Sc6Pb5 in Ibam was studied in r2SCAN meta-GGA, where its mean interband ε2 from 800 to 2500 nm equals 31.

Y2GeSe in R-3m was studied in r2SCAN+rVV10, where its mean interband ε2 from 800 to 2500 nm equals 13.

Within r2SCAN meta-GGA, Pt2AgAu in C2/m is found to have a mean interband ε2 from 800 to 2500 nm of 32.

Within r2SCAN meta-GGA, Ga9HfSc2 in P4/mmm is found to have a mean interband ε2 from 800 to 2500 nm of 33.